First-principles data

Within r2SCAN+rVV10, the reaction Si-CH3 + H2O → Si-OH + CH4 of one molecule with one Si-CH3 bond in hydrogenated a-SiC containing 42 atom % H (Si40C44H60 supercell) (for one 1.85 Å bond chosen for a low-energy transition state, attacked Si bonded to 4 C, leaving C bonded to 3 H and 1 Si at 105°, 111° and 116° to that bond) (remark: not checked against measurements; the glass is a bond-switching model) is found to have an encounter complex energy relative to the infinitely separated molecule and glass of -0.52 eV.
Within r2SCAN+rVV10, SiH4 on the clean (11-20) surface of 4H-polytype SiC (intact molecule, surface coverage 0.93 nm^-2) (remark: this method missed its lab check; at best metastable, as a reacted form is lower in r2SCAN+rVV10) is found to have an Ead (negative values indicate attraction to the surface) of -0.64 eV.
The initial uptake of trimethylindium with no inhibitor on clean Mo(110) compared with amorphous SiO2 with an OH density of 4.1 nm⁻² (precursor pressure of 10 Pa) was studied in transition-state theory on optB88-vdW//r2SCAN+rVV10 (no better than guessing on published processes) (remark: r2SCAN+rVV10 missed its lab check on sticking probabilities; first steps on ideal surfaces, not a film's selectivity; one patch of a glass that a learned potential made; the slab has a lower form; this approach missed its lab check on selectivity; uptake on Mo(110) may be too high), where its log10 of the uptake rate ratio of Mo(110) to SiO2 at 150 °C equals 0.0, its log10 of the uptake rate ratio of Mo(110) to SiO2 at 250 °C equals 0.0 and its log10 of the uptake rate ratio of Mo(110) to SiO2 at 350 °C equals 0.2.
the gas-phase ligand exchange Ru(CH3)Cp(CO)2 + BH3 → RuHCp(CO)2 + BH2CH3 was studied in ωB97X-D3(BJ), where its entropy of reaction at 298 K and 1 bar equals 26.8 J/(mol K) and its zero-point energy correction to the reaction enthalpy equals 1.7 kJ/mol.
Within DFT-r2SCAN, migration of the Al_Ir–V_Ir pair in face-centered cubic Ir (path: the lowest for long-range travel) (remark: the same calculation in PBEsol missed its lab check) is found to have a lowest principal value of the migration dipole tensor, P_saddle − ⟨P_ground⟩ with the ground state averaged over its orientations (positive when it dilates the lattice) of -2.3 eV, an intermediate principal value of the saddle-point elastic dipole tensor relative to the orientation-averaged ground state (positive = expansive) of 4.0 eV and a highest principal value of the activation elastic dipole tensor (saddle point minus orientation-averaged ground state, positive for expansion) of 15.4 eV.
Within LAK ΔSCF on r2SCAN geometries, a Zn atom (neighbours O at 1.82, 1.89 and 2.06 Å; nearest metal Ga at 2.97 Å; 1.95 Å from the defect) at an O vacancy (charge +2; the missing O was bonded to 1 In, 1 Ga and 2 Zn; nearest metals Zn at 2.0 Å, Ga at 2.1 Å, Zn at 2.1 Å, In at 2.9 Å and Zn at 3.1 Å) in low-density a-InGaZnO4 (ρ = 4.75 g/cm³) (remark: not checked against measurements; a learned potential made the glass; without the cell's charged background, about 0.2 eV higher per unit of positive charge) is found to have a ΔEB(Zn 2p) with respect to the pristine-film Zn average of 1.32 eV.
Within PBE0-D3(BJ)//ωB97X-D3(BJ), the CClBrI + Br⁺ + 2e⁻ channel in the electron ionization of gas-phase CClBr2I is found to have a thermodynamic threshold energy at 0 K of 13.88 eV.
N_O in monoclinic HfO2 (O_3c site, defect charge -1, N_def = 1×10²⁰ cm⁻³, scattering by carriers omitted, directional average) was studied in HSE06 (partly with r2SCAN force constants) + T-matrix and Boltzmann transport (remark: the same calculation in r2SCAN missed its lab check on dopants that give free carriers; the defect's scattering is probably a little low; the host's anharmonic force constants fit less well than usual), where its lattice contribution to the thermal conductivity at 200 K equals 20.6 W/(m K), its lattice contribution to the thermal conductivity at 400 K equals 9.31 W/(m K) and its lattice contribution to the thermal conductivity at 600 K equals 6.24 W/(m K).
Within transition-state theory on r2SCAN+rVV10, the reaction Si-O + HF → Si-F + H-O of one molecule with one Si-O bond in amorphous SiO2 of low density (at one 1.61 Å bond picked as typical, with the attacked Si bonded to 4 O, and the leaving O to 2 Si at an angle of 146° to the bond) (remark: not checked against measurements; the glass is a bond-switching model; the attacked bond doesn't fully break; no tunnelling or back reaction) is found to have a log10 prefactor (s⁻¹, incl. ZPE term, 900 °C) of 11.7.
Within CCSD(T)//ωB97X-D3(BJ), the gas-phase dissociation V(NH2) → V + NH2 (remark: not checked against measurements; a ground state's spin is unsure) is found to have a bond dissociation energy (BDE) at 0 K of 3.36 eV.
Within detailed balance with unit sticking on r2SCAN+rVV10//rev-vdW-DF2, chd adsorbed on Ru/Si-terminated CsCl-type RuSi(110) (chd: 1,3-cyclohexadiene) (remark: the same calculation in rev-vdW-DF2 missed its lab check on binding energies) is found to have a log10(k_des/s⁻¹) at 200 °C of 1.2, a log10(k_des/s⁻¹) at 300 °C of 4.1 and a log10(k_des/s⁻¹) at 400 °C of 6.1.
an α-PbO2-type TiO2 supercell of 16 formula units with 1 O replaced by N and another 1 by F (lowest-energy configuration found, zero stress) was studied in DFT (LDA) (remark: the same calculation in r2SCAN+rVV10 missed its lab check; these methods wrongly put other TiO2 phases below rutile; the α-PbO2-type cell's phonons weren't tested), where its E − E_rutile equals -22.1 meV per formula unit.
Within r2SCAN with semicore states, a Ga atom (bonded to 6 O at 1.88 to 2.32 Å) in amorphous ternary oxide containing indium and gallium in a mole ratio of 1 to 2 (quenched sample no. 2, free of defects) (remark: such values missed their lab check; a learned potential made the glass) is found to have a nuclear quadrupole coupling constant C_Q of ⁷¹Ga of 28.2 MHz.
Within DFT-r2SCAN, Ce-alloyed polar Pca2₁ ZrO2 with Ce on 6.25% of cation sites (zero stress, single Zr30Ce2O64 SQS cell, homogeneous polarization switching with polar and spacer layers interchanged) (remark: not checked against measurements) is found to have a polarisation switching barrier of 31.6 meV per formula unit, an energy difference between the reversed and initial states at fixed dopant positions of 0.0 meV per formula unit and a spontaneous polarisation along c, taken as half the switched charge of 48.8 μC cm⁻².
Within HSE06 on r2SCAN geometries, Mo migration by the vacancy mechanism in TiN (Fm-3m) (on Ti's site, paired with a vacancy of Ti) (remark: not checked against measurements; a hybrid on so coarse a k-mesh is unreliable in a metal; activation energies built on it missed their lab check) is found to have a migration energy for three-dimensional diffusion of 4.28 eV and a highest saddle-point energy for solute jumps, relative to the most stable solute–vacancy pair of 4.28 eV.
Within r2SCAN-D4//ωB97X-D3(BJ), the gas-phase ligand exchange SiH2Cl2 + AlI3 → SiHCl2I + AlHI2 (remark: not checked against measurements) is found to have an activation enthalpy at 298 K relative to the separated reactants on the singlet surface of 68.5 kJ/mol.